Simulation summary

Within r2SCAN, an O atom (bonded to 2 In and 1 Zn; 3.86 Å from the defect) at an O vacancy (charge +2; the missing O was bonded to 2 In and 1 Ga; nearest metals Ga at 2.0 Å, In at 2.2 Å, In at 2.5 Å, Ga at 3.3 Å and Zn at 3.6 Å) in amorphous In-Ga-Zn oxide (In:Ga:Zn = 2:1:2) (remark: not checked against measurements; a learned potential made the glass; includes a lasting rearrangement of the glass; without the cell's charged background, about 0.2 eV higher per unit of positive charge; with the core hole its sign may differ) is found to have an initial-state O 1s core-level shift (CLS) from the mean O binding energy in the defect-free film of 0.08 eV and a change in the atom's initial-state O 1s binding energy on introducing the defect of -0.21 eV.
the reaction Hf(CH3NCH2)* → Hf* + CH3NCH2* on Si-terminated HfSi(210) (axes b < c < a) was studied in harmonic transition-state theory on r2SCAN+rVV10//rev-vdW-DF2 (remark: the same calculation in rev-vdW-DF2 missed its lab check on barriers; the saddle has no imaginary mode on a rigid slab), where its lg(k_fwd/s⁻¹) at 200 °C equals -4.0, its lg(k_fwd/s⁻¹) at 300 °C equals -1.3, its lg(k_fwd/s⁻¹) at 400 °C equals 0.7 and its log₁₀(k_−1/s⁻¹), reverse step, per site with θ = 1 for each reacting adsorbate, T = 300 °C equals 11.1.
Within harmonic transition-state theory on rev-vdW-DF2, CHCOH* → CCOH* + H* on Al/Cu-terminated η2-CuAl(001) (axes b < c < a) (remark: this method missed its lab check on barriers) is found to have a lg(k_fwd/s⁻¹) at 200 °C of -2.2, a lg(k_fwd/s⁻¹) at 300 °C of 0.4, a lg(k_fwd/s⁻¹) at 400 °C of 2.3, a log₁₀(k_−1/s⁻¹), reverse step, per site with θ = 1 for each reacting adsorbate, T = 300 °C of 4.1 and a common logarithm of the reaction probability per molecule striking the surface from the gas at 300 °C of 0.0.
Within LAK on r2SCAN geometries, a Ga atom (bonded to 4 O at 1.81 to 2.02 Å) in amorphous ternary oxide containing gallium and zinc in a mole ratio of 5 to 1 (quenched sample no. 8, free of defects) (remark: such values missed their lab check; a learned potential made the glass) is found to have a C_Q(⁷¹Ga) of 39.2 MHz.
Within LAK on r2SCAN geometries, a Zn atom (bonded to 4 O at 1.87 to 2.04 Å) (the lower in coupling of 2 such) in amorphous oxide with a metal composition of In:Ga:Zn = 2:1:3 (quenched sample no. 7, free of defects) (remark: such values missed their lab check; a learned potential made the glass) is found to have a nuclear quadrupole coupling constant C_Q of ⁶⁷Zn of -27.0 MHz.
The reaction Ti(NMe2)3* → Ti(NMe2)2* + NMe2* (further dissociation; following Ti(NMe2)4 → Ti(NMe2)3* + NMe2*; the grafted Ti is bonded to one Ge of the surface) on bare Ge(100) showing the p(2×2) buckled-dimer structure (cell cross-section 1.28 nm² parallel to the surface) was studied in transition-state theory on RPBE//r2SCAN+rVV10 (remark: not checked against measurements; the reference surface isn't in its lowest form), where its log k (base 10, s⁻¹), 100 °C equals -26.5, its log k (base 10, s⁻¹), 200 °C equals -18.1, its log k (base 10, s⁻¹), 300 °C equals -12.7 and its log k (base 10, s⁻¹), 400 °C equals -8.9.
An O atom (bonded to 4 Zn; 2.72 Å from the defect) at interstitial H (charge -1; as a hydroxyl; nearest metals Zn at 2.3 Å, Zn at 2.3 Å, Zn at 2.4 Å, Zn at 2.6 Å and Zn at 2.9 Å) in amorphous ternary oxide containing gallium and zinc in a mole ratio of 1 to 5 was studied in r2SCAN (remark: such values missed their lab check; a learned potential made the glass; it may ionize in a larger cell; metals trap two of the electrons, and in HSE06 such forms are almost never as stable as charge +1; includes a lasting rearrangement of the glass; the sign means little, as η is near 1), where its C_Q(¹⁷O) equals 1.74 MHz and its quadrupolar asymmetry equals 0.98.
Al-site Mg paired with Al-site Ga (MgAl–GaAl) in theta-alumina in No. 12 (charge 0, spin 1/2, on the Al site with 4 O at a mean 1.77 Å and the Al site with 6 O at a mean 1.93 Å, about C1 symmetry, nucleus: O with 3 Al at 1.76 to 1.90 Å, 2.92 Å from the atom with the most spin) was studied in DD-PBE0 on HSE06 geometries (remark: HSE06, which gave the structure, may spread the hole too far), where its Fermi contact hyperfine coupling a_iso of ¹⁷O equals -6.40 MHz, its A_dip(¹⁷O) (A∥ = A_iso + 2A_dip) equals -5.35 MHz, its e²qQ/h for ¹⁷O equals 2.59 MHz and its spin-up minus spin-down electron count in the atom's Voronoi cell equals 0.027 electrons.
A surface Ga atom (bonded to 2 As, and to 2 F of the adsorbate; 0.5 Å below the adsorbate-free surface's top heavy atom) beside reacted ClF3 (split into Cl (on As), F (on As) and 2 × F (on Ga)) on bare GaAs(110) (coverage 0.74 per nm²) was studied in r2SCAN+rVV10 (remark: other products may be lower), where its d_min(Ga–As) equals 2.41 Å, its Ga-As bond length (max) equals 2.43 Å, its shortest surface–adsorbate Ga–F distance equals 1.79 Å and its length of the longest gallium–fluorine bond to the adsorbed species equals 2.01 Å.
Within rev-vdW-DF2, HCHO on CO/Mo(110) at a precoverage of 12.5 CO/nm² (1.12 nm² of surface per periodic cell) is found to have a q_Bader(ads) of -0.68 e, a change in work function due to adsorption of 0.15 eV and a highest harmonic vibrational frequency of the adsorbate of 3155 cm⁻¹.
An In atom (with a share of the trapped electrons; neighbours O at 2.09, 2.16, 2.27 and 2.50 Å; nearest metal In at 2.92 Å; 1.61 Å from the defect) at an O vacancy holding one H (charge -1; as H on metal; the missing O was bonded to 2 In and 2 Ga; nearest metals In at 1.6 Å, In at 2.1 Å, Ga at 2.2 Å, Ga at 2.3 Å and Zn at 3.4 Å) in amorphous In-Ga-Zn oxide (In:Ga:Zn = 2:3:1) was studied in HSE06 ΔSCF on r2SCAN geometries (remark: not checked against measurements; a learned potential made the glass; metals trap two of the electrons, and in HSE06 such forms are almost never as stable as charge +1; without the cell's charged background, about 0.2 eV higher per unit of positive charge), where its In 3d chemical shift in binding energy, referenced to the average of all In sites in the defect-free film equals -0.31 eV.
O-site-doped In2O3 (Ia-3) with [I]/([I] + [O]) = 2.08% (9.5×10²⁰ cm⁻³) (periodic neutral impurities, r2SCAN lattice of the undoped host, spin-orbit coupling neglected) was studied in HSE06 on r2SCAN geometries (remark: not checked against measurements), where its calculated band centre of the second-lowest impurity band in the band gap above the VBM equals 0.68 eV, its calculated onset of the second-lowest impurity band in the band gap above the VBM equals 0.67 eV, its calculated top of the second-lowest impurity band in the band gap, measured from the valence band maximum equals 0.70 eV, its occupancy of the second-lowest band of impurity states in the forbidden gap equals 100 %, its I projection of the second impurity band up from the bottom of the gap equals 27 % and its I-neighbor weight of the next-to-lowest impurity band in the gap equals 4 %.
Within r2SCAN, zinc-doped SiGe (F-43m) with a dopant concentration of 7.3×10²⁰ atoms/cm³ (3.12% of the silicon replaced) (ordered alloy, neutral dopants in a periodic supercell, undoped r2SCAN lattice parameters, without SOC) (remark: not checked against measurements) is found to have a number of mobile holes per impurity atom of 2.
An O atom (bonded to 3 Ga at 1.85 to 1.91 Å) (the higher in coupling of 2 such) in amorphous form of Ga2O3 (quenched sample no. 6, free of defects) was studied in LAK on r2SCAN geometries (remark: such values missed their lab check; a learned potential made the glass), where its C_Q(¹⁷O) equals 6.19 MHz.
Within RPBE//r2SCAN+rVV10, the reaction MgCp2 → Mg(C5H5)* + C5H5* (dissociative adsorption) on m-HfO2(-111) surface, adsorbate-free (calculated in a cell of 1.31 square nanometers) (remark: r2SCAN+rVV10 missed its lab check on barriers; a lower path may exist) is found to have an activation energy from the adsorbed state of 0.47 eV, a transition-state energy relative to the separated reactants of 0.81 eV, a backward energy barrier of 0.74 eV and an effective barrier (largest climb from any state to a later one along the reaction path) of 0.81 eV.
the gas-phase ion-pair formation e⁻ + SbH(NEtMe)2 → SbH(NEtMe)⁻ + NEtMe⁺ (rearranged) + e⁻ was studied in PBE0-D3(BJ)//ωB97X-D3(BJ) (remark: not checked against measurements), where its thermodynamic energy threshold E_thr at 0 K equals 6.20 eV.